First-principles data

clean Si0.25Ge0.75(001)-2×1, band of the Si-Si stretch of SiH bonded to two Cl and Si (mixed with the motion of the slab's own bonds; symmetric Si-Cl stretch of Cl bonded to Si; one mode per cell) at the reacting site after the step SiH2Cl2(g) → SiHCl2* + H* (at the two atoms of one dimer (bare Si and bare Si)), 2.5 nm² surface cell by r2SCAN+rVV10 (remark: not checked against measurements; this method's intensities are noisy on Si and Ge, and weak ones by twofold or more; the product may have lower forms) => infrared intensity I⊥ (per cell, field perpendicular to the surface plane) 5.3 km/mol